DFT results

At the transition-state theory on optB88-vdW//r2SCAN+rVV10 level, the reaction [C5H4N]* + HfI4 → I* + [C5H4N]HfI3* at a full inhibitor layer of pyridine (bound by pyridine → C5H4N* + ½ H2; 4.7 per nm²) on pristine W(110) (1.48 nm² surface unit cell, gas-phase pressure of 10 Pa) (remark: not checked against measurements; from a constrained structure, not a true saddle; with estimated vibrations) shows a log10 of the first-order rate constant for reaction of the adsorbed species, in s⁻¹, at 250 °C of -4.9. At the transition-state theory on ωB97M-V//r2SCAN+rVV10 level, the reaction Mo(CO)6 → Mo(CO)5* + CO at a full inhibitor layer of 1,2,4-triazole (bound by triazole + NH2* → C2H2N3* + NH3; 3.4 per nm²) on a-Si₃N₄ with 4.3 NH₂/nm² and 4.3 NH/nm² (1.16 nm² surface unit cell, gas-phase pressure of 10 Pa) (remark: not checked against measurements; its edge-sharing tetrahedra may be unusually reactive; one patch of a glass that a learned potential made; the slab has a lower form; with estimated vibrations) shows a log10 of the first-order rate constant for reaction of the adsorbed species, in s⁻¹, at 250 °C of -2.9. According to transition-state theory on HSE06-D3(BJ)//r2SCAN+rVV10, the reaction MeSH → SMe* + H* (by S-H scission; MeSH = methanethiol) on amorphous Al2O3 with 7.2 OH per nm² (1.11 nm² cell, gas at 10 Pa) (remark: r2SCAN+rVV10 missed its lab check on sticking probabilities; one patch of a glass that a learned potential made; the slab has a lower form; with estimated vibrations) has a log10 of the first-order rate constant for reaction of the adsorbed species, in s⁻¹, at 250 °C of 6.1. According to transition-state theory on optB88-vdW//r2SCAN+rVV10, the reaction O-[C4H12NSi]* + WF6 → O-WF5* + [C4H12NSi]F at a full inhibitor layer of bis(dimethylamino)dimethylsilane (bound by SiMe2(NMe2)2 + H* → SiC4H12N* + C2H7N; 2.1 per nm²), less one molecule per cell, on a-SiO₂ slab with 4.1 surface OH per nm² (1.45 nm² surface unit cell, gas-phase pressure of 10 Pa) (remark: not checked against measurements; one patch of a glass that a learned potential made; the reference layer relaxed to a lower form; the slab has a lower form; with estimated vibrations) has a log10 of the first-order rate constant for reaction of the adsorbed species, in s⁻¹, at 400 °C of -4.5. According to transition-state theory on rev-vdW-DF2//r2SCAN+rVV10, the reaction phenol → C6H5O* + H* (by C-H scission) on pristine Ru(0001) (1.01 nm² surface unit cell, gas-phase pressure of 10 Pa) (remark: this method missed its lab check on sticking probabilities; with estimated vibrations) has a log10 of the first-order rate constant for reaction of the adsorbed species, in s⁻¹, at 250 °C of 6.4. According to transition-state theory on rev-vdW-DF2//r2SCAN+rVV10, the reaction [C4H9S]* + Hf(MeCp)2Me(OMe) → Me* + [C4H9S]Hf(MeCp)2(OMe) (Hf(MeCp)2Me(OMe) = methoxo(methyl)bis(methylcyclopentadienyl)hafnium) at a full inhibitor layer of butanethiol (bound by BuSH + OH* → C4H9S* + H2O; 3.3 per nm²), less one molecule per cell, on a-HfO₂ slab with 6.7 surface OH per nm² (1.19 nm² surface unit cell, gas-phase pressure of 10 Pa) (remark: not checked against measurements; one patch of a glass that a learned potential made; with estimated vibrations) has a log10 of the first-order rate constant for reaction of the adsorbed species, in s⁻¹, at 250 °C of -4.0. At the transition-state theory on HSE06-D3(BJ)//r2SCAN+rVV10 level, the reaction MoCl5 → MoCl4* + Cl* at a full inhibitor layer of bis(dimethylamino)dimethylsilane (bound by SiMe2(NMe2)2 + H* → SiC4H12N* + C2H7N; 2.3 per nm²) on hydroxylated m-ZrO₂(-111) slab carrying 4.5 bridging OH per nm² (1.33 nm² surface unit cell, gas-phase pressure of 10 Pa) (remark: not checked against measurements; from a constrained structure, not a true saddle; the reference layer relaxed to a lower form; with estimated vibrations) shows a log10 of the first-order rate constant for reaction of the adsorbed species, in s⁻¹, at 400 °C of -15.8. At the transition-state theory on rev-vdW-DF2//r2SCAN+rVV10 level, the reaction Mo(NtBu)2(NMe2)2 → Mo(NtBu)(NMe2)2* + NtBu* (Mo(NtBu)2(NMe2)2 = bis(tert-butylimido)bis(dimethylamido)molybdenum) at a full inhibitor layer of acetylacetone (enol) (bound by Hacac → C5H7O2* + ½ H2; 3.3 per nm²), less one molecule per cell, on pristine Mo(110) (1.54 nm² surface unit cell, gas-phase pressure of 10 Pa) (remark: not checked against measurements; from a constrained structure, not a true saddle; its electronic state is in doubt; with estimated vibrations) shows a log10 of the first-order rate constant for reaction of the adsorbed species, in s⁻¹, at 250 °C of -35.9.